Computed values

Q: What does rVV10 give for Ge2 O5 Sc2 (No. 164)?
A: The effective mass of electrons is 0.67 m0.

Q: What does PBE+D3(BJ) give for periclase (MgO)?
A: The effective mass of electrons is 0.35 m0.

Task: estimate the r²SCAN result for O4 Sb4 Se1 Te1 (No. 12).
Answer: effective mass of electrons 0.18 m0

Q: What does vdW-DF-C09 give for Sc2GeSb2S7 (P-3m1) (remark: doubtful)?
A: The effective mass of electrons is 0.47 m0.